Formula	Space group	Case	Theory	Remark	Result
3C-SiC	-	interstitial As (As_{i}) diffusion, singly positive, unpaired electrons: 2	RPA+ on HSE06's orbitals	If the spin changes on the way, to 0 unpaired electrons, the barrier in r2SCAN could be as low as 3.18 eV; If the spin changes on the way, to 0 unpaired electrons, the barrier in HSE06 could be as low as 3.10 eV; The program warned of lost_moment; this method missed its lab check	E_mig for diffusion in three dimensions 3.15 eV
α-quartz SiO2	-	interstitial Cr (Cr_{i}) diffusion, doubly positive, unpaired electrons: 4	DFT (r2SCAN)	-	migration energy along [0 0 1] 0.45 eV; upper-bound migration barrier for 3D percolation 1.40 eV
bixbyite In2O3	-	migration of the Fe_{In}–V_{In} pair, triply negative, unpaired electrons: 5	hybrid DFT (HSE06)	-	barrier to long-range migration in three dimensions 1.88 eV; peak energy of the highest guest-atom jump 1.75 eV
wurtz-stannite Ag2CdSiS4	-	Ag vacancy migration, ion charge: 1, path: the easiest	r²SCAN on a learned potential's paths	-	activation energy for migration 0.49 eV
ordered Cd0.2Zn0.8Se	No. 160	Zn vacancy migration, ion charge: 2, path: the easiest	HSE06 on a learned potential's paths	-	activation energy for migration 1.28 eV
Cu2V2O7	Fdd2	Cu migration by the vacancy mechanism, charge: 2, path: the easiest	HSE06 on a learned potential's paths	-	activation energy for migration 1.09 eV
GaN	-	interstitial Mo (Mo_{i}) diffusion, doubly positive, unpaired electrons: 2	RPA+ on HSE06's orbitals	this method missed its lab check	migration barrier in the (0 0 1) plane 1.63 eV
corundum Al2O3	-	interstitial Ag (Ag_{i}) diffusion, singly positive	DFT (r2SCAN)	this method missed its lab check	migration barrier in the (0 0 1) plane 1.48 eV
hcp Co	-	interstitial N (N_{i}) diffusion	DFT (r2SCAN)	In r2SCAN this host's supercell distorts by itself, as its close-packed layers shift by about 0.02 Å into pairs, which gains about 0.3 eV	migration barrier in the (0 0 1) plane 1.35 eV; upper-bound migration barrier for 3D percolation 1.52 eV
zinc-blende BAs	-	interstitial Ta (Ta_{i}) diffusion, net charge 0, unpaired electrons: 1	hybrid DFT (HSE06)	this method missed its lab check	E_mig for diffusion in three dimensions 3.17 eV
orthorhombic YF3	-	interstitial Li (Li_{i}) diffusion, singly positive	hybrid DFT (HSE06)	-	migration energy along [0 1 0] 1.08 eV
ZnTe	-	interstitial He (He_{i}) diffusion, net charge 0	hybrid DFT (HSE06)	-	barrier to long-range migration in three dimensions 0.56 eV
rhombohedral LiTaO3	-	O vacancy migration, doubly positive	RPA+ on HSE06's orbitals	not checked against measurements	migration energy for a next-nearest-neighbour jump of 2.79 Å 1.28 eV
rutile SnO2	-	interstitial Pt (Pt_{i}) diffusion, doubly positive	DFT (r2SCAN)	-	migration energy along [0 0 1] 1.14 eV; upper-bound migration barrier for 3D percolation 1.56 eV
MoS2	P63/mmc	H migration by the interstitial mechanism, bulk 2H, charge +1	DFT (r2SCAN)	-	migration barrier in the (0 0 1) plane 0.19 eV; upper-bound migration barrier for 3D percolation 0.89 eV
C40 MoSi2	-	interstitial Si (Si_{i}) diffusion, path: the easiest	r²SCAN on a learned potential's paths	-	activation energy for migration 0.76 eV